{"compound": "hydroxylated (101) surface of α-cristobalite SiO2, 4.9 OH nm⁻², all single silanols", "system": "reaction O-GeH3* + O3 → O-GeH2(OOOH)* (oxidant's insertion; following O-H* + Ge2H6 → O-GeH3* + GeH4; the grafted Ge is bonded to one O of the surface; GeH3 = germyl), surface supercell of 1.63 nm²", "method": "r²SCAN+rVV10", "Ge–O distance for the bond formed in the reaction, in the product [angstrom]": 1.82, "H–O distance for the bond formed in the reaction, in the product [angstrom]": 0.97}